At the LC-ωPBE-D3(BJ)/SMD//B3LYP-D4 level, Zr–O bond breaking mediated by two HF in the ZrO₂ model compound Zr(OH)₃-OZr(OH)₃ in water (extra explicit H2O: 3, etchant: 1 mol/L, preassociated, pathway: metal binds incoming ligand first) (remark: this method missed its lab check; includes the metal's uptake of water; the metal may hold too few waters; forms with a further bridge, which can be much lower, were left out) shows a free energy of intermediate 3 with respect to the isolated reactants at 25 °C (bond not yet cleaved, metal bearing a new group other than water) of -133.9 kJ/mol, a free energy of the Zr–O bond-breaking transition state TS4 relative to the isolated reactants at 25 °C of -128.2 kJ/mol and a Gibbs energy ΔG of the post-reactive complex relative to the reactants at infinite separation (25 °C) of -134.4 kJ/mol.
According to rev-vdW-DF2, adsorbed MoOCl₄ on the Mo–Si-terminated t-MoSi₂(110) surface (t = tetragonal) has a smallest bond length between Mo of the adsorbate and Si of the surface of 2.55 angstrom, a shortest Mo-Mo bond length at the adsorbate/surface interface of 2.93 angstrom, a smallest bond length between Cl of the adsorbate and Mo of the surface of 2.46 angstrom, a smallest bond length between Cl of the adsorbate and Si of the surface of 2.72 angstrom, a smallest bond length between O of the adsorbate and Mo of the surface of 2.03 angstrom and a longest intra-adsorbate Mo-Cl bond length of 2.56 angstrom.
At the HSE06-D3(BJ)//r²SCAN+rVV10 with a CCSD(T) cluster correction level, the etch step (*Ge)(*GeH)2GeH + HF(g) + NH3(g) → (*Ge)(*GeH)2GeF + H2(g) + NH3(g) (HF replacing H, with NH3 as the proton's relay) on Ge(110) with a monolayer of H (one on each outermost Ge atom) (lateral cell size: 1.36 nm²) (remark: r2SCAN+rVV10 missed its lab check on barriers) shows a forward barrier from the adsorbed state of 1.81 eV, an E(TS) − E(separated reactants) of 1.06 eV and an activation energy of the reverse reaction starting from the adsorbed products of 1.61 eV.
According to DD-PBE0 on HSE06 geometries, the Ni_Si defect in c-Si (spin-1/2 defect with charge +1 in a roughly C_3v configuration) (remark: sensitive to the k-mesh) has a net unpaired spin on all nickel atoms combined of 0.27 electrons and a net unpaired spin on all silicon atoms combined of 0.73 electrons.
According to harmonic transition-state theory on RPBE//rev-vdW-DF2, CHCHCHCCHCH* → CHCHCHC* + C₂H₂* on Ru(101̄1) has a base-10 logarithm of the forward reaction rate constant in s⁻¹ at 200 °C of 5.5, a base-10 logarithm of the forward reaction rate constant in s⁻¹ at 300 °C of 6.8, a base-10 logarithm of the forward reaction rate constant in s⁻¹ at 400 °C of 7.8 and a log10 of the reverse rate constant in s⁻¹ at 300 °C, per site at unit coverages of 0.0.
According to rev-vdW-DF2//r²SCAN+rVV10, the reaction aniline → NHPh* + H* (by N-H scission) on bare rhodium(111) (0.99 nm² periodic slab model) (remark: r2SCAN+rVV10 missed its lab check on barriers; its electronic state is in doubt; r2SCAN+rVV10's magnetism here may be an artefact) has an activation energy E_a referenced to the adsorbed state of 1.07 eV and an apparent barrier (transition state vs. separated reactants) of -1.77 eV.
At the PBE0-D3(BJ) on r²SCAN+rVV10 geometries level, the reaction Si-F + HCl → Si-Cl + HF of one molecule with one Si-F bond in fluorosilicate glass (SiOF) with 7% F (modelled as Si36F8O68) (at one 1.57 Å bond picked as typical, with the attacked Si bonded to 1 F and 3 O, and the leaving F to 1 Si) (remark: the glass is a bond-switching model) shows a calculated E_LUMO − E_HOMO at Γ for the starting cell without the molecule of 8.45 eV, a calculated supercell band gap at Γ with the unreacted molecule nearby of 7.83 eV, a calculated zone-center band gap of the transition-state supercell of 8.17 eV and a calculated product-state energy gap of the cell at the Gamma point of 8.20 eV.
At the rev-vdW-DF2 level, the reaction MoOCl4(g) + 5 BH3(g) → Mo(s) + 4 BH2Cl(g) + BH2OH(g) + 2 H2(g) (remark: this method missed its lab check, putting depositions too far uphill) shows a reaction energy (electronic) of -4.46 eV, a ΔG at 200 °C with each gas at 1 bar of -5.07 eV, a ΔG at 300 °C with each gas at 1 bar of -5.21 eV and a ΔG at 400 °C with each gas at 1 bar of -5.34 eV.
At the r²SCAN-D4//ωB97X-D3(BJ) level, the ionizing collision of an electron with a free BF₂I molecule producing BFI + F⁺ + 2e (remark: not checked against measurements) shows a thermochemical threshold at 0 K of 24.45 eV.
According to transition-state theory on ωB97M-V//r²SCAN+rVV10, the reaction C2H3O2* + H* → AcOH at a full inhibitor layer of acetic acid (bound by AcOH + OH* → C2H3O2* + H2O; 5.4 per nm²) on OH-terminated amorphous Al₂O₃ (7.2 OH nm⁻²) (1.11 nm² periodic slab model) (remark: r2SCAN+rVV10 missed its lab check on layers' densities and losses; an unconfirmed saddle; one patch of a glass that a learned potential made; the slab has a lower form; with estimated vibrations) has a k_B T² d ln k_fwd/dT at 250 °C of 1.83 eV, a 250 °C rate constant in the forward direction, as log10(k/s⁻¹) of -4.1 and a log10 of the reverse rate constant in s⁻¹ at 250 °C of 9.0.
At the B2GP-PLYP-D3(BJ)//ωB97X-D3(BJ) level, electron ionization of gaseous SiCl(NH₂) with neutral loss of SiCl to leave NH₂⁺ and 2 free electrons (remark: not checked against measurements) shows a thermochemical threshold at 0 K of 15.54 eV.
At the LDA on r²SCAN+rVV10 geometries level, a substrate-free ZrO₂ film 6 cation layers thick, cut parallel to the (101) plane of the tetragonal P42/nmc crystal (indexed on a 3.6 × 3.6 × 5.2 Å cell, bare, doped with 1 Ti for Zr per 45 Å² cell, dopants in the outermost cation layer) (remark: the same calculation in r2SCAN+rVV10 missed its lab check) shows a dopant segregation energy from the center of the film (negative when segregation is favored) of 0.107 eV per Ti.
At the B2GP-PLYP-D3(BJ)//ωB97X-D3(BJ) level, the gas-phase ion-pair formation e⁻ + RhCp(NMe3) → Rh(NMe3)⁺ + Cp⁻ + e⁻ (remark: not checked against measurements; a ground state's spin is unsure) shows a thermochemical threshold at 0 K of 7.38 eV.
According to ωB97M-V//ωB97X-D3(BJ), gaseous CH2CHCH2CH2CH2 (remark: not checked against measurements) has an adiabatic ionization energy (AIE) including structural rearrangement of the cation of 6.70 eV.
At the rev-vdW-DF2 level, the surface reaction Al(C₂H₅)₂F* → Al(C₂H₅)₂* + F* on the Al-terminated γ-TiAl(110) surface (remark: a reactant or product has no intact minimum) shows an Al-F bond length in the transition state (breaking bond) of 3.66 angstrom, an absolute value of the transition-state imaginary frequency, frozen slab of 42 cm⁻¹, a transition-state net Bader charge of the adsorbate of -1.42 e and a ΔE_ZPE‡ for the forward reaction of -0.02 eV.
According to PBE0-D3(BJ)//ωB97X-D3(BJ), gaseous AlCp (name: (cyclopentadienyl)aluminium) (remark: not checked against measurements) has a first vertical ionization energy of 7.89 eV and an AIE of 7.48 eV.
According to r²SCAN+rVV10, a slab model of the monoclinic Hf₀.₅Zr₀.₅O₂ (011) surface (P21/c, free-standing, 8 cation layers) (alternating Hf and Zr planes, +3% biaxial strain, clean surfaces) (remark: not checked against measurements) has an average bond length of 2-fold coordinated O at the surface with the higher vacuum level of 1.97 angstrom, an average Bader charge of 2-fold cation-coordinated oxygen at the higher-vacuum-level surface of -1.21 e, an average bond length of 3-fold coordinated O at the surface with the higher vacuum level of 2.14 angstrom and an average Bader charge of 3-fold cation-coordinated oxygen at the higher-vacuum-level surface of -1.33 e.
At the r²SCAN+rVV10//rev-vdW-DF2 level, CH₂NCH₂* → CH₂NCH* + H* on Cu(111) (remark: the same calculation in rev-vdW-DF2 missed its lab check) shows a transition-state energy relative to the adsorbed reactant of 1.32 eV.
At the DFT-HSE06 level, one N atom replacing one O atom in amorphous In-Ga-Zn oxide (In:Ga:Zn atomic ratio 2:1:2) (site-averaged, E_F at the CBM, relative to ½N₂ and ½O₂) (remark: a learned potential made the glass; not checked against measurements, and a related check on crystals missed; a single hole may be bound too weakly) shows an energy of formation for charge state 0 of 4.73 eV.
At the r²SCAN+rVV10 level, the reaction OH* + aniline → NHPh* + H2O on amorphous TiO2 with 4.1 OH per nm² (1.46 nm² cell) (remark: one patch of a glass that a learned potential made) shows a d_TS(H–O) of the bond formed in the reaction of 1.20 angstrom, a d_TS(Ti–N) of the bond formed in the reaction of 2.13 angstrom, a N–H separation at the saddle point for the bond that breaks of 1.33 angstrom, a Ti–O separation at the saddle point for the bond that breaks of 2.11 angstrom, a lower bound on ν_imag of the transition state of 1159 cm⁻¹ and a ZPE contribution to the energy of the transition state measured from the separated reactants of -0.06 eV.
At the HISS level, Sn_In near the a-HfO₂/a-In₃GaZn₂O₈ interface (6.6 Å from interface 1 on the amorphous In₃GaZn₂O₈ side) (remark: one site in one model; shallow levels aren't counted) shows a stable charge q between the valence and conduction band edges of a-In₃GaZn₂O₈ of 1 e.
At the ωB97M-V//ωB97X-D3(BJ) level, gaseous CoF2Cl (name: chlorodifluorocobalt) (remark: not checked against measurements) shows a first vertical ionization energy of 12.26 eV, a VEA of 3.71 eV and an adiabatic electron affinity (AEA) of 4.15 eV.
At the DFT-r2SCAN level, the CoSi/C/CoSi stack ((001)-oriented B20 leads, 7.8 C atoms/nm²) (bottom-up layer sequence, 0° between close-packed rows) (remark: an idealized interface; a lower structure may exist) shows a σ_Bader(C) of -4.2 e/nm².
At the r²SCAN on HSE06 geometries level, a vacancy of Ga in beta-Ga2O3 [C2/m] (charge 0, spin 1/2, on the Ga site with 4 O at a mean 1.84 Å, about C1 symmetry, nucleus: Ga with 5 O at 1.88 to 2.10 Å, 3.79 Å from the atom with the most spin) (remark: this charge is never the stable one; the isotropic part lacks core polarization; in a test radical the isotropic part was over 25% off the all-electron value) shows a ⁶⁹Ga isotropic hyperfine coupling of -8.12 MHz and a ⁶⁹Ga anisotropic hyperfine parameter b (A∥ = a + 2b) of 0.70 MHz.